- CaTl2Se2O8 in R-3m: DFT (PBEsol) V/N 15.6 Å³/atom
- CsKMoBr6 in F-43m, #216, cell parameters taken from CsKUBr6: PBEsol+DMFT maximum long-time d-shell magnetic moment in the paramagnetic phase 1.893 μ_B, max. d-shell μ_inst 2.325 μ_B